Calculated properties

We ran HSE06 hybrid DFT on a (111) film of Cs2MnBr6 (about 12 Å thick (on the ordered crystal's own axes)) and found that its ionization potential (IP) is 6.7 eV.
When a two-dimensional crystal of Hf3PtS8 is calculated with HISS, the ionization potential (IP) is 7.2 eV.
We ran rVV10 on a sheet of ScOBr (space group Pmmn) (3 layers) and found that its ionization potential (IP) is 7.3 eV.
We ran vdW-DF-C09 on a two-dimensional crystal of SrBiSe2F (space group #129) (1-layer) and found that its ionization potential (IP) is 5.4 eV.